Computed values

## CaHgO2 in R-3m, temperature: 300, mass of: Hg, mass: 40.0
Boltzmann equation in r²SCAN, with Hg's mass set to 40 results
average lattice thermal conductivity at room temperature (BTE, r2SCAN) with the atomic mass of one element changed: 21.45 W/(m K)
r2SCAN Boltzmann-transport lattice thermal conductivity κ_l along the best-conducting direction at room temperature after mass substitution on one element: 27.51 W/(m K)
smallest principal component of the lattice thermal conductivity tensor at room temperature from the Boltzmann transport equation with r²SCAN and a modified mass for one element: 18.41 W/(m K)
ratio of maximum to minimum directional lattice thermal conductivity at room temperature from the Boltzmann transport equation with r2SCAN and an altered atomic mass for one element: 1.49
orientationally averaged lattice thermal conductivity κ_l at room temperature with monoisotopic elements and mass substitution on one species (Peierls–Boltzmann equation, r2SCAN): 21.69 W/(m K)
mean relative phonon linewidth at room temperature (BTE, r2SCAN, one element's mass changed): 1.51 %

## GdAgTe2 in P-421m, temperature: 300, grain: 20, mass of: Ag, mass: 197.0
Boltzmann equation in r²SCAN, with Ag's mass set to 197 results
remark: without scattering by spins
average lattice thermal conductivity at room temperature (BTE, r2SCAN) with the atomic mass of one element changed: 0.76 W/(m K)
r2SCAN Boltzmann-transport lattice thermal conductivity κ_l along the best-conducting direction at room temperature after mass substitution on one element: 0.78 W/(m K)
smallest principal component of the lattice thermal conductivity tensor at room temperature from the Boltzmann transport equation with r²SCAN and a modified mass for one element: 0.72 W/(m K)
ratio of maximum to minimum directional lattice thermal conductivity at room temperature from the Boltzmann transport equation with r2SCAN and an altered atomic mass for one element: 1.08
orientationally averaged lattice thermal conductivity κ_l at room temperature with monoisotopic elements and mass substitution on one species (Peierls–Boltzmann equation, r2SCAN): 0.76 W/(m K)
κ_L along a at room temperature (BTE, r2SCAN, one element's mass modified): 0.78 W/(m K)